First-principles data

CuGe2P3 (space group Cc, monoclinic), CB electrons
functional: r2SCAN with spin–orbit coupling
remark: The undoped crystal's own electrons and holes change the coefficient by 10 μV/K or more up to 10¹⁸ per cm³ at 300 K, up to 10¹⁹ at 600 K and up to 10²⁰ at 900 K, and the second set's often at heavier doping and lower temperature too. Those values hang on the gap, and on giving electrons and holes the same relaxation time. r2SCAN usually makes a gap too narrow. HSE06 gives these bands a gap of 0.64 eV
thermopower at 600 K for a doping level of 1e+18 cm⁻³: -48 μV K⁻¹
thermopower at 600 K for a doping level of 1e+19 cm⁻³: -201 μV K⁻¹
thermopower at 600 K for a doping level of 1e+20 cm⁻³: -127 μV K⁻¹
thermopower at 600 K for a doping level of 1e+21 cm⁻³: -80 μV K⁻¹

MgNiO2 (space group R-3m, rhombohedral)
functional: r2SCAN+U and HSE06
optical dielectric constant: 3.77
ε_ionic: 6.63
n: 1.94
optical anisotropy Δn: 0.029
normal-incidence reflectance below the band gap: 0.103
electronic polarizability α_e: 4.23 Å³ per formula unit

Rb2BaMo2O8 (space group R-3m, rhombohedral), holes
functional: r2SCAN with spin–orbit coupling
remark: The holes are so heavy that they may hop rather than move in bands, which the calculation assumes
thermopower at 600 K for a doping level of 1e+18 cm⁻³: 837 μV K⁻¹
thermopower at 600 K for a doping level of 1e+19 cm⁻³: 639 μV K⁻¹
thermopower at 600 K for a doping level of 1e+20 cm⁻³: 441 μV K⁻¹
thermopower at 600 K for a doping level of 1e+21 cm⁻³: 246 μV K⁻¹

KSmSe2 (space group R-3m, rhombohedral), T/K = 300
functional: r2SCAN+rVV10
50% thermal conductivity accumulation frequency: 65 cm⁻¹
90% thermal conductivity accumulation frequency: 133 cm⁻¹